Calculations on Pnma SrNbO3(010) on Cmcm LaRh(010) with r2SCAN+rVV10 yield an ideal work of separation of 2.86 J/m2, a shortest nearest-neighbour distance across the interface of 2.61 Å and a work function of SrNbO3 minus that of LaRh of -0.831 eV.
Calculations on HfTa3Si2 (space group No. 42) with r2SCAN yield a mass density of 13.04 g cm⁻³, an energy relative to competing phases of 34 meV/atom, an atomization energy per atom of 7.22 eV per atom and a N(EF) of 0.54 per eV per atom.
Calculations on La2O3 (110) (Ia-3)/AlInAs2 (100) (P-4m2) [zincblende (110)], coincidence cell 2 with r2SCAN+rVV10 yield an ideal work of separation of 1.88 J/m2, a shortest nearest-neighbour distance across the interface of 1.75 Å and an interfacial dipole shift of -2.99 eV.
Calculations on Nb (100) (Im-3m)/TaN (100) (Fm-3m) with r2SCAN+rVV10 yield an ideal work of separation of 3.01 J/m2, a shortest nearest-neighbour distance across the interface of 2.22 Å and a work function of Nb minus that of TaN of 0.509 eV.
With r2SCAN+rVV10 with HSE06 band edges, we obtain for CaF2 (111) (Fm-3m) on MgGeO3 (11-1) (C2/c) a ΔEv (CaF2 relative to MgGeO3) of -2.09 eV and a ΔEc (CaF2 relative to MgGeO3) of 2.82 eV.
Calculations on a NdMg2 (110) (Fd-3m)/CdSnAs2 (110) (I-42d) stack with r2SCAN+rVV10 with HSE06 band edges (remark: this method failed a lab check: a barrier's change between two metals on one substrate; 4f levels left out) yield an Ec − EF at the interface of -0.287 eV and an EF − Ev at the interface of 0.478 eV.
Calculations on a VNi3 (101) (I4/mmm)/B6As (10-11) (R-3m) stack with r2SCAN+rVV10 with HSE06 band edges (remark: this method failed a lab check: a barrier's change between two metals on one substrate) yield an Ec − EF at the interface of 1.57 eV and an EF − Ev at the interface of 1.82 eV.
With r2SCAN+rVV10, we obtain for CaF2 (111) covered by Ni (111) an interfacial distance of 2.24 Å.